DFT results

formula & symmetry & theory & remark & result & measured \\
\hline
BiSb$_{3}$S$_{2}$Se$_{4}$ & Pm, no. 6 & PET-OMat-S+D3(BJ) (machine-learned potential) & - & Hill shear modulus 17.11 GPa; isotropic Young's modulus in the Voigt–Reuss–Hill (VRH) scheme 44.11 GPa; highest Gamma-point phonon wavenumber of the calculated cell 251.4 cm⁻¹; ΔH$_{mix}$ relative to Sb$_{2}$SSe$_{2}$ (R3m) and Bi$_{2}$SSe$_{2}$ (R3m) 1.842 meV atom⁻¹; ν$_{H}$ 0.289 & - \\
Hf$_{3}$MnN & Cmcm, no. 63 & SevenNet-0 (machine-learned potential) & doubtful: it relaxed to a cell whose proportions differ from the given one's by over 8% & Hill shear modulus 37.54 GPa; isotropic Young's modulus in the Voigt–Reuss–Hill (VRH) scheme 102.3 GPa; ν$_{H}$ 0.363; longitudinal sound velocity v$_{l}$ (polycrystalline) 3.706 km/s; transverse acoustic velocity v$_{T}$ in polycrystalline form 1.719 km/s; Debye temperature from elastic wave velocities 229.7 K & - \\
RaI$_{3}$Br & P1, no. 1 & PET-MAD-S 1.6 (machine-learned potential) & - & Hill shear modulus 5.79 GPa; isotropic Young's modulus in the Voigt–Reuss–Hill (VRH) scheme 14.55 GPa; highest Gamma-point phonon wavenumber of the calculated cell 151.9 cm⁻¹; ν$_{H}$ 0.256; longitudinal sound velocity v$_{l}$ (polycrystalline) 1.831 km/s; transverse acoustic velocity v$_{T}$ in polycrystalline form 1.049 km/s & - \\
RbCdInIBr$_{5}$ & P1, no. 1 & DFT (PBEsol) & - & Hill shear modulus 4.31 GPa; isotropic Young's modulus in the Voigt–Reuss–Hill (VRH) scheme 11.56 GPa; highest Gamma-point phonon wavenumber of the calculated cell 182.4 cm⁻¹; ν$_{H}$ 0.341; longitudinal sound velocity v$_{l}$ (polycrystalline) 2.072 km/s; transverse acoustic velocity v$_{T}$ in polycrystalline form 1.018 km/s & - \\
Pt3Ni7 & Pmm2 & EAM (force field) & - & Hill shear modulus 62.48 GPa; isotropic Young's modulus in the Voigt–Reuss–Hill (VRH) scheme 169.0 GPa; ν$_{H}$ 0.352; longitudinal sound velocity v$_{l}$ (polycrystalline) 4.452 km/s; transverse acoustic velocity v$_{T}$ in polycrystalline form 2.127 km/s; Debye temperature from elastic wave velocities 311.3 K & - \\
Pt4NiAlCo4 & Cmmm & EAM (force field) & - & Hill shear modulus 57.25 GPa; isotropic Young's modulus in the Voigt–Reuss–Hill (VRH) scheme 156.7 GPa; highest Gamma-point phonon wavenumber of the calculated cell 310.0 cm⁻¹; ν$_{H}$ 0.369; longitudinal sound velocity v$_{l}$ (polycrystalline) 4.410 km/s; transverse acoustic velocity v$_{T}$ in polycrystalline form 2.012 km/s & - \\
InFe$_{2}$Co$_{9}$N$_{3}$ & P$\bar{3}$m1, no. 164 & MACE-MPA-0 (machine-learned potential) & - & Hill shear modulus 88.72 GPa; isotropic Young's modulus in the Voigt–Reuss–Hill (VRH) scheme 232.3 GPa; highest Gamma-point phonon wavenumber of the calculated cell 450.2 cm⁻¹; ΔH$_{mix}$ relative to FeCo$_{3}$N (Pm$\bar{3}$m) and InCo$_{3}$N (Pm$\bar{3}$m) 12.58 meV atom⁻¹; ν$_{H}$ 0.309; longitudinal sound velocity v$_{l}$ (polycrystalline) 6.214 km/s & - \\
Pd$_{2}$Si$_{5}$GeP$_{4}$ & P1, no. 1 & PET-MAD-S 1.6 (machine-learned potential) & - & Hill shear modulus 61.15 GPa; isotropic Young's modulus in the Voigt–Reuss–Hill (VRH) scheme 153.3 GPa; highest Gamma-point phonon wavenumber of the calculated cell 480.1 cm⁻¹; ΔH$_{mix}$ relative to PdSi$_{3}$P$_{2}$ (P1) and PdGe$_{3}$P$_{2}$ (P1) 10.98 meV atom⁻¹; ν$_{H}$ 0.254; longitudinal sound velocity v$_{l}$ (polycrystalline) 6.515 km/s & - \\
Hf$_{4}$Ru$_{3}$Ir & I4/mmm, no. 139 & PET-OMAD-S (machine-learned potential) & - & Hill shear modulus 80.10 GPa; isotropic Young's modulus in the Voigt–Reuss–Hill (VRH) scheme 211.9 GPa; elastic stiffness c11 308.2 GPa; elastic stiffness c12 140.1 GPa; elastic stiffness c13 148.4 GPa; elastic stiffness c33 302.1 GPa & - \\
Y$_{3}$CuAl$_{5}$ & P$\bar{6}$2m, no. 189 & PET-MAD-S 1.6 (machine-learned potential) & - & Hill shear modulus 50.90 GPa; isotropic Young's modulus in the Voigt–Reuss–Hill (VRH) scheme 123.5 GPa; elastic stiffness c11 126.7 GPa; elastic stiffness c12 41.86 GPa; elastic stiffness c13 47.96 GPa; elastic stiffness c33 117.3 GPa & - \\
TiMoCu & P4/nmm, no. 129 & EAM (force field) & - & Hill shear modulus 66.98 GPa; isotropic Young's modulus in the Voigt–Reuss–Hill (VRH) scheme 173.4 GPa; elastic stiffness c11 213.3 GPa; elastic stiffness c12 112.7 GPa; elastic stiffness c13 107.9 GPa; elastic stiffness c33 185.4 GPa & - \\
Ti$_{4}$AuC$_{2}$As & P$\bar{6}$m2, no. 187 & PET-OMat-S (machine-learned potential) & - & Hill shear modulus 69.05 GPa; isotropic Young's modulus in the Voigt–Reuss–Hill (VRH) scheme 180.7 GPa; elastic stiffness c11 236.9 GPa; elastic stiffness c12 102.7 GPa; elastic stiffness c13 118.9 GPa; elastic stiffness c33 268.0 GPa & - \\
Y$_{3}$Ru$_{2}$In & P4/mmm, no. 123 & PET-OMat-S (machine-learned potential) & - & Hill shear modulus 38.38 GPa; isotropic Young's modulus in the Voigt–Reuss–Hill (VRH) scheme 99.72 GPa; elastic stiffness c11 155.7 GPa; elastic stiffness c12 58.77 GPa; elastic stiffness c13 49.83 GPa; elastic stiffness c33 123.0 GPa & - \\
Pd2AgZn6 & P-62m & SevenNet-0 (machine-learned potential) & - & Hill shear modulus 7.49 GPa; isotropic Young's modulus in the Voigt–Reuss–Hill (VRH) scheme 21.86 GPa; elastic stiffness c11 111.8 GPa; elastic stiffness c12 103.3 GPa; elastic stiffness c13 69.41 GPa; elastic stiffness c33 115.8 GPa & - \\
SrAgIn$_{2}$ & R$\bar{3}$m, no. 166 & PET-MAD-S 1.6 (machine-learned potential) & - & Hill shear modulus 22.14 GPa; isotropic Young's modulus in the Voigt–Reuss–Hill (VRH) scheme 55.86 GPa; elastic stiffness c11 89.87 GPa; elastic stiffness c12 29.41 GPa; elastic stiffness c13 22.67 GPa; elastic stiffness c33 44.73 GPa & - \\
CdHg$_{3}$S$_{2}$Te$_{2}$ & R3m, no. 160 & MACE-MPA-0+D3(BJ) (machine-learned potential) & - & Hill shear modulus 11.41 GPa; isotropic Young's modulus in the Voigt–Reuss–Hill (VRH) scheme 31.46 GPa; elastic stiffness c11 64.27 GPa; elastic stiffness c12 35.18 GPa; elastic stiffness c13 29.90 GPa; elastic stiffness c33 70.48 GPa & - \\
zinc blende cadmium sulfide & - & rVV10 & - & Hill shear modulus 15.60 GPa; isotropic Young's modulus in the Voigt–Reuss–Hill (VRH) scheme 42.85 GPa; elastic stiffness c11 67.57 GPa; elastic stiffness c12 50.73 GPa; elastic stiffness c44 23.56 GPa; ν$_{H}$ 0.373 & CdS (P63mc): shear modulus 15 GPa, Young's modulus 42 GPa, Poisson's ratio 0.38 \\
Ag2AlGaTe4 & Pc & PET-OMat-S (machine-learned potential) & - & Hill shear modulus 13.02 GPa; isotropic Young's modulus in the Voigt–Reuss–Hill (VRH) scheme 35.01 GPa; highest Gamma-point phonon wavenumber of the calculated cell 322.7 cm⁻¹; ΔH$_{mix}$ relative to AgAlTe$_{2}$ (Pmn21) and AgGaTe$_{2}$ (Pmn21) -0.860 meV atom⁻¹; ν$_{H}$ 0.344; longitudinal sound velocity v$_{l}$ (polycrystalline) 3.203 km/s & - \\
MgZnLa$_{2}$Sn$_{2}$ & Immm, no. 71 & PET-OMat-S (machine-learned potential) & - & Hill shear modulus 30.33 GPa; isotropic Young's modulus in the Voigt–Reuss–Hill (VRH) scheme 76.19 GPa; ΔH$_{mix}$ relative to MgLaSn (I4/mmm) and ZnLaSn (I4/mmm) 1.563 meV atom⁻¹; ν$_{H}$ 0.256; longitudinal sound velocity v$_{l}$ (polycrystalline) 3.918 km/s; transverse acoustic velocity v$_{T}$ in polycrystalline form 2.244 km/s & - \\
SrTaNiAs$_{2}$ & F222, no. 22 & MACE-MPA-0 (machine-learned potential) & - & Hill shear modulus 23.74 GPa; isotropic Young's modulus in the Voigt–Reuss–Hill (VRH) scheme 64.10 GPa; elastic stiffness c11 112.8 GPa; elastic stiffness c12 58.14 GPa; elastic stiffness c13 48.17 GPa; elastic stiffness c33 108.4 GPa & - \\
Sc$_{3}$NiGa$_{3}$Ge$_{2}$ & P$\bar{6}$2m, no. 189 & SevenNet-0 (machine-learned potential) & - & Hill shear modulus 23.85 GPa; isotropic Young's modulus in the Voigt–Reuss–Hill (VRH) scheme 65.84 GPa; elastic stiffness c11 123.1 GPa; elastic stiffness c12 85.32 GPa; elastic stiffness c13 71.57 GPa; elastic stiffness c33 125.1 GPa & - \\
Se (selenium) & C2/c, no. 15 & rev-vdW-DF2 & - & Hill shear modulus 5.94 GPa; isotropic Young's modulus in the Voigt–Reuss–Hill (VRH) scheme 15.12 GPa; ν$_{H}$ 0.272 & Se (amorphous): Young's modulus 10 GPa, Poisson's ratio 0.331 (298 K); Se (trigonal gray, P3121): shear modulus 6.6 GPa (polycrystal) \\
Ca2Ag2Al3Ga3 & C2 & PET-MAD-S 1.6 (machine-learned potential) & - & Hill shear modulus 35.84 GPa; isotropic Young's modulus in the Voigt–Reuss–Hill (VRH) scheme 90.99 GPa; highest Gamma-point phonon wavenumber of the calculated cell 294.4 cm⁻¹; ΔH$_{mix}$ relative to CaAgGa$_{3}$ (I4mm) and CaAgAl$_{3}$ (I4mm) -50.06 meV atom⁻¹; ν$_{H}$ 0.269; longitudinal sound velocity v$_{l}$ (polycrystalline) 4.824 km/s & - \\
Rb2InBiBrCl5 & P1 & PET-MAD-S 1.6 (machine-learned potential) & - & Hill shear modulus 5.32 GPa; isotropic Young's modulus in the Voigt–Reuss–Hill (VRH) scheme 14.21 GPa; highest Gamma-point phonon wavenumber of the calculated cell 239.5 cm⁻¹; ΔH$_{mix}$ relative to Rb$_{2}$InBiCl$_{6}$ (R3) and Rb$_{2}$InBiBr$_{6}$ (R3) -1.009 meV atom⁻¹; ν$_{H}$ 0.335; longitudinal sound velocity v$_{l}$ (polycrystalline) 2.472 km/s & - \\